Computed values

SiC in P63mc, no. 186, As_Si at a single Shockley stacking fault (1SSF) of type (3,1) on (0001), 4H structure, stacking in Zhdanov notation toward the Si-polar face, net charge +1, ΔE = E(site) − E(bulk h site on the polar fault's lower-energy side)
functional: r2SCAN (VASP)
remark: not checked against measurements; uncertain by about 0.005 eV from the potential step across the fault
relative defect energy ΔE at a cubic (k) site 0.9 Å from the fault mid-plane towards the anion-polar face: 0.026 eV
site energy at 1.6 Å from the fault center toward the cation face (hexagonal stacking): 0.073 eV
relative defect energy ΔE at a cubic (k) site 3.5 Å from the fault mid-plane towards the anion-polar face: 0.000 eV
site energy at 4.1 Å from the fault center toward the cation face (hexagonal stacking): 0.047 eV
relative defect energy ΔE at a cubic (k) site 13.5 Å from the fault mid-plane towards the anion-polar face: 0.001 eV

Si in Fd-3m, no. 227, Se substituting for Si at the (111) coherent twin boundary, charge q = 0, vs. the same site in the bulk crystal
functional: HSE06 on r2SCAN geometries (VASP)
remark: not checked against measurements
site energy at 1.2 Å from the fault center (hexagonal stacking): 0.027 eV
E_seg (cubic stacking, 2.0 Å from the fault midplane): -0.146 eV

GaAs in F-43m, no. 216, Sc substituting for Ga at the (111) coherent twin boundary, rotational twin, q = 0, referenced to the corresponding bulk site
functional: PBEsol on rescaled r2SCAN geometries (VASP)
remark: not checked against measurements
site energy E_site in hexagonal (ABA) stacking at a distance of 1.2 Å from the central plane of the fault in the anion-face direction: -0.062 eV
segregation energy in a cubic-stacked layer 2.0 Å from the fault centre towards the cation face: -0.060 eV

Ge in Fd-3m, no. 227, As_Ge at the (111) extrinsic stacking fault, defect charge 0, associated carrier present (high-doping regime), vs. its site in the bulk
functional: HSE06 on r2SCAN geometries (VASP)
remark: not checked against measurements; the cell has little or no gap
E_seg (cubic stacking, 1.2 Å from the fault midplane): -0.008 eV
site energy at 2.0 Å from the fault center (hexagonal stacking): -0.024 eV
site energy at 4.5 Å from the fault center (hexagonal stacking): -0.034 eV

InP in F-43m, no. 216, germanium replacing phosphorus at the intrinsic stacking fault on the (111) plane, net charge -1, measured from its energy in the bulk on whichever side of the polar fault is lower in energy
functional: r2SCAN (VASP)
remark: not checked against measurements; uncertain by about 0.005 eV from the potential step across the fault
site energy E_site in hexagonal (ABA) stacking at a distance of 0.4 Å from the central plane of the fault in the anion-face direction: 0.028 eV
site energy at 3.0 Å from the fault center toward the cation face (hexagonal stacking): 0.036 eV
relative defect energy ΔE at a cubic (k) site 3.9 Å from the fault mid-plane towards the anion-polar face: 0.008 eV
relative defect energy ΔE at a cubic (k) site 10.7 Å from the fault mid-plane towards the anion-polar face: 0.000 eV

GaP in F-43m, interstitial Li at the intrinsic stacking fault on (111), charge +1, relative to its lowest site in the bulk on the polar fault's lower-energy side
functional: r2SCAN (VASP)
remark: not checked against measurements; uncertain by about 0.005 eV from the potential step across the fault
relative energy of the site coordinated by 4 Ga and 6 P atoms, 10.7 Å from the fault centre towards the cation-terminated face: 0.235 eV